Computed values

Compound & Symmetry & System & Functional & Remark & Result \\
\hline
O$_{10}$SrV$_{4}$ & #2 & substitutional Pd on the vanadium site (site 2 of 4), 1 out of 8 & GGA-PBEsol & doubtful: the moment doesn't fit the electron count, so bands are partly filled on this k-mesh & total spin moment m$_{s}$ of the cell 1.668 Bohr magnetons; maximum site-projected spin moment 0.406 Bohr magnetons \\
CoPSc & #157 & neutral P vacancy defect (next to 6 Co and 3 Sc), cell size N$_{atoms}$ = 27 & PBEsol+SOC & doubtful: the result may owe much to the strain of another method's geometry & total spin moment m$_{s}$ of the cell 4.226 Bohr magnetons; maximum site-projected spin moment 0.680 Bohr magnetons \\
alpha-vanadia & - & substitutional Ga on the vanadium site, 1 out of 8 & LDA+U & - & total spin moment m$_{s}$ of the cell 2 Bohr magnetons; maximum site-projected spin moment 1.440 Bohr magnetons \\
ZrW2O8 & - & As substituting for O (1-fold site) in a sheet, 1 in 24 & r²SCAN & - & total spin moment m$_{s}$ of the cell 1 Bohr magnetons; maximum site-projected spin moment 0.389 Bohr magnetons \\
gallium(III) arsenide (GaAs) & - & substitutional Sb on the Ga site, 12.5% Sb-doped & LAK & doubtful & total spin moment m$_{s}$ of the cell 0.120 Bohr magnetons; maximum site-projected spin moment 0.017 Bohr magnetons \\
CuB4O7 & Cmcm & Si substituting for B (site 2 of 2), 1 in 16 & DD-RSH-CAM & - & total spin moment m$_{s}$ of the cell 3 Bohr magnetons; maximum site-projected spin moment 0.909 Bohr magnetons \\
CaHf$_{4}$O$_{12}$Sr$_{3}$ & #6 & substitutional Lu on the Hf site (site 2 of 2), 1 out of 8 & optB86b-vdW & doubtful: the moment doesn't fit the electron count, so bands are partly filled on this k-mesh & total spin moment m$_{s}$ of the cell 0.884 Bohr magnetons; maximum site-projected spin moment 0.097 Bohr magnetons \\
nickel(II) tungstate (NiWO$_{4}$) & #13 & substitutional Al on the W site, 25% Al-doped & LDA+U & not the ground state & total spin moment m$_{s}$ of the cell 5 Bohr magnetons; maximum site-projected spin moment 1.716 Bohr magnetons \\
CdSe$_{4}$Y$_{2}$ & #141 & substitutional Bi on the Se site, 1 out of 16 & rVV10 & doubtful & total spin moment m$_{s}$ of the cell 0.007 Bohr magnetons; maximum site-projected spin moment 0.004 Bohr magnetons \\
cadmium indium oxide (CdIn$_{2}$O$_{4}$) & #141 & substitutional Ru on the In site, 1 out of 8 & r2SCAN+rVV10 & doubtful: the moment doesn't fit the electron count, so bands are partly filled on this k-mesh & total spin moment m$_{s}$ of the cell 1.111 Bohr magnetons; maximum site-projected spin moment 0.825 Bohr magnetons \\
O$_{8}$TiZr$_{3}$ & #215 & substitutional Bi on the Ti site, 1 out of 4 & r²SCAN & - & total spin moment m$_{s}$ of the cell 1 Bohr magnetons; maximum site-projected spin moment 0.157 Bohr magnetons \\
CaInVF6 & P312 & neutral Li interstitial, 27-atom cell & GGA-PBEsol & doubtful & total spin moment m$_{s}$ of the cell 7 Bohr magnetons \\
In$_{2}$O$_{7}$Ti$_{2}$ & #12 & substitutional P on the O site (2-fold site), 1 out of 21 & GGA-PBEsol & - & total spin moment m$_{s}$ of the cell 1 Bohr magnetons; maximum site-projected spin moment 0.324 Bohr magnetons \\
AlGaN$_{3}$Sc & #36 & substitutional Mg on the Sc site, 1 out of 4 & HLE17 & - & total spin moment m$_{s}$ of the cell 1.004 Bohr magnetons; maximum site-projected spin moment 0.294 Bohr magnetons \\
zircon-type lutetium vanadate & #141 & substitutional Na on the vanadium site, 1 out of 6 & r²SCAN & - & total spin moment m$_{s}$ of the cell 4 Bohr magnetons; maximum site-projected spin moment 0.779 Bohr magnetons \\
gadolinium sulfofluoride (GdSF) & #129 & substitutional As on the S site, 1 out of 8 & GGA-PBEsol & doubtful & total spin moment m$_{s}$ of the cell 56.56 Bohr magnetons; maximum site-projected spin moment 6.916 Bohr magnetons \\